DFT results

Calculations on cubic PbCsBr3 with r2SCAN yield an electronic permittivity by r2SCAN of 4.28. With r2SCAN, we obtain for RbCu2TaTe4 [Ama2] an electronic permittivity by r2SCAN of 6.90.